When interstitial Ar in HfZrO4 [Cmmm] is calculated with r²SCAN with HSE06 band edges (remark: the carriers may be the host's own; a lower state may be missing; the guest may have taken a host atom's site; a further charge may be stable), the highest stable charge q is 2 e. We ran DD-RSH-CAM on interstitial K in GaAl3P4 [P-43m] (an ordered alloy) (remark: a lower state may be missing; this method missed its lab check) and found that its highest stable charge q is 1 e and its minimum stable charge q_min is 0.00 e. We ran DD-RSH-CAM on chromium at an interstitial site in ordered Mg0.5Zn0.5Se [P-4m2] (an ordered alloy) (remark: a lower state may be missing; a further charge may be stable; this method missed its lab check) and found that its highest stable charge q is 2 e and its minimum stable charge q_min is 0.00 e. When zinc at an interstitial site in ordered AlSb0.5As0.5 [P-4m2] (an ordered alloy) is calculated with r²SCAN+rVV10 with HSE06 band edges (remark: a further charge may be stable; a lower state may be missing), the highest stable charge q is 2 e and the minimum stable charge q_min is 0.00 e. We ran HSE on zirconium replacing gallium in ordered Ga0.5Al0.5Sb [P-4m2] (an ordered alloy) (remark: this method missed its lab check) and found that its highest stable charge q is 1 e and its minimum stable charge q_min is 0.00 e. We ran HSE on aluminum replacing zinc in ordered ZnSe0.25S0.75 [P-43m] (an ordered alloy) (remark: this method missed its lab check) and found that its highest stable charge q is 1 e and its minimum stable charge q_min is 0.00 e. We ran r²SCAN with HSE06 band edges on fluorine at an interstitial site in cubic scandium oxide (remark: a lower state may be missing; the guest may have taken a host atom's site; a further charge may be stable) and found that its highest stable charge q is 1 e. When ruthenium at an interstitial site in ordered Ga0.75Al0.25P [P-43m] (an ordered alloy) is calculated with DD-RSH-CAM (remark: a lower state may be missing; a further charge may be stable; this method missed its lab check), the highest stable charge q is 2 e.